With r2SCAN ΔSCF on HSE06 geometries, we obtain for an added Mg atom (bonded to 3 O at 1.95 to 2.08 Å and 1 As at 2.50 Å; at the interface) at a Ga dangling bond (backed by two As and one O) with Mg in place of the Ga (charge 0; at the interface) in a stack of Al₂O₃-covered, gallium-terminated GaAs(001) (remark: atoms' shifts narrowly missed their lab check; one small model of the interface; includes a wider rearrangement of the stack; atoms move off their sites; the defect has rebonded away from its first site) a Mg 2p BE referenced to the GaAs VBM (calibrated to a single experimental peak) of 49.65 eV.